Calculated properties

hydroxylated α-Al2O3(0001) slab carrying 15.3 bridging OH groups per square nanometer of surface, C atom (in a molecule with no bond to the surface; bonded to H and 2 N; C-N 1.33 to 1.35 Å) of intact adsorbed 1,2,4-triazole, coverage 0.73 per nm²
functional: HSE06 ΔSCF on r2SCAN+rVV10 geometries
remark: not checked against measurements
core-level C 1s binding-energy shift (relative to C bonded to H and 2 N in gaseous triazole, 1.32 and 1.36 Å from its heavy neighbours): -1.28 eV

monoclinic HfO2(-111) fluorinated to 18.3 F atoms/nm², C atom (bonded to 3 H and C; one of 2 alike) of intact adsorbed acetone, coverage 0.76 per nm²
functional: HSE06 ΔSCF on r2SCAN+rVV10 geometries
remark: not checked against measurements; the surface is metastable, as it has a lower form; a bond of the surface opens
C 1s binding energy shift vs. C bonded to 3 H and C in gas-phase propan-2-one: 0.54 eV

low-cristobalite SiO2 (101) facet terminated by single silanols at 4.9/nm², C atom (in C6H18Cl2GeSbSi2; bonded to 3 H and Si; one of 6 alike) of the adsorbed product of the step O-GeCl3* + Sb(SiMe3)3 → O-GeCl2(Sb(SiMe3)2)* + SiMe3Cl (earlier: GeCl4 binds at O-H and loses Cl as HCl), coverage 0.61 per nm²
functional: HSE06 ΔSCF on r2SCAN+rVV10 geometries
remark: not checked against measurements; the product may have lower forms; less sure, as electrons probably drifted into a level that the hole pulls down
core-level C 1s binding-energy shift (relative to C bonded to 3 H and Si in gaseous Sb(SiMe3)3): 0.16 eV